## monoclinic HfO2 (space group P21/c), In on Hf's site next to interstitial H, charge -1, spin 1/2, about C1 symmetry, nucleus: Hf with 7 O at 2.04 to 2.24 Å, 3.54 Å from the atom with the most spin
PBEsol on HSE06 geometries results
remark: hardly checked against measurements for such a metal; this charge is never the stable one; the orbital term is left out, and may be large; the isotropic part lacks core polarization
¹⁷⁷Hf isotropic hyperfine parameter a$_{iso}$: 12.1 MHz
axial part (A∥ − A$_{iso}$)/2 of the ¹⁷⁷Hf hyperfine tensor: -0.42 MHz